First-principles data

Compound & Symmetry & Case & Functional & Remark & Substitutional energy [eV] \\
\hline
TaWSSe3 & P3m1 & Bi substituting for W (next to 6 Se), 1 in 6 & r2SCAN & doubtful: it includes the strain energy of another functional's geometry & 4.2 \\
CaLa$_2$Ni$_4$Ga$_2$ & C2/m & Mn-for-Ni substitution (4-fold site), 1 in every 12 substituted & MACE-MPA-0 (machine-learned potential) & - & 1.0 \\
Nb$_2$TiMoC$_4$ & I-4m2 & Hf-for-Mo substitution, 1 in every 4 substituted & OFR2 & doubtful: it includes the strain energy of another functional's geometry & -2.4 \\
Mg2Cd3S4Se & Imm2 & P substituting for S (site 2 of 4), 1 in 20 & SevenNet-0 (machine-learned potential) & - & 1.6 \\
CaHfGeO5 & C2/c & F substituting for O (site 1 of 3), 1 in 20 & SevenNet-0 (machine-learned potential) & - & 0.1 \\
In$_3$Ga$_2$AsSb$_4$ & C2 & Ge-for-Ga substitution (site 2 of 2), 1 in every 6 substituted & LDA & doubtful: it includes the strain energy of another functional's geometry & 0.9 \\
Heusler Co$_2$MnGa & Fm-3m & Mg-for-Co substitution, 1 in every 16 substituted & PBEsol & - & 1.4 \\
Pt$_3$AgCu$_2$Al$_2$ & Pmmm & Cd-for-Cu substitution, 1 in every 8 substituted & r2SCAN & - & 0.6 \\
BaAu$_2$InBi & I-4m2 & Cd-for-In substitution, 1 in every 5 substituted & optPBE-vdW & - & 0.1 \\
Ga$_6$AlAs$_4$Sb$_3$ & Cm & Bi-for-Sb substitution (site 3 of 3), 1 in every 9 substituted & LDA & doubtful: it includes the strain energy of another functional's geometry & 0.5 \\
strontium tungstate (SrWO$_4$) & C2/c & Pt-for-W substitution, 1 in every 4 substituted & PBEsol & - & 10.3 \\
Au$_2$Cu$_2$Sn & I4mm & Pd-for-Au substitution (10-fold site), 1 in every 10 substituted & LDA & doubtful: it includes the strain energy of another functional's geometry & -0.3 \\
Pt$_5$Ni$_3$Ge$_7$Si & Pm & As-for-Ge substitution (site 7 of 7), 1 in every 21 substituted & r²SCAN+rVV10 & - & 0.3 \\
Hg4Zn2Se3Te3 & Pm & S substituting for Se (site 1 of 3), 1 in 6 & r2SCAN & - & 0.1 \\
A15 Ti$_3$Au & - & Hf-for-Ti substitution, 1 in every 24 substituted & SOGGA & doubtful: it includes the strain energy of another functional's geometry & 0.2 \\
KNa$_2$LaCl$_6$ & R3 & Li-for-Na substitution (site 1 of 2), 1 in every 6 substituted & BLYP & doubtful: it includes the strain energy of another functional's geometry & 0.1 \\